| Crystal | Case | Theory | Remark | Intrinsic-atomic-orbital (IAO) charge of Si (ground state) [e] |
|---|---|---|---|---|
| SiO$_{2}$/GaN (polar faces) | Si atom (bonded to 3 O at 1.60 to 1.72 Å and 1 N at 1.73 Å; 1.5 Å from the defect's centre; 1.0 Å into the amorphous SiO2 from the interface at the N face (000-1) of GaN) at an O vacancy (charge +2; 1.7 Å into the amorphous SiO2 from the interface at the N face (000-1) of GaN) in a stack | HSE | one small model of the interface; atoms move off their sites | 1.72 |
| o-Hf$_{0.5}$Zr$_{0.5}$O$_{2}$(100) on a-SiO$_{2}$ | Si atom (bonded to 4 O at 1.53 to 1.78 Å; 2.6 Å from the defect's centre; 3.3 Å into the amorphous SiO2 from the interface) at an O vacancy (charge +2; 3.0 Å into the amorphous SiO2 from the interface) in a stack | HSE | one small model of the interface; the alloy is an ordered stand-in | 1.86 |
| Si$_{3}$N$_{4}$/GaN (polar faces) | Si atom (bonded to 3 N at 1.75 to 1.85 Å and 2 Si at 2.28 to 2.47 Å; 1.3 Å from the defect's centre; 4.7 Å into the amorphous Si3N4 from the interface at the N face (000-1) of GaN) at an N vacancy (charge -1; 5.3 Å into the amorphous Si3N4 from the interface at the N face (000-1) of GaN) in a stack | HSE | one small model of the interface | 0.90 |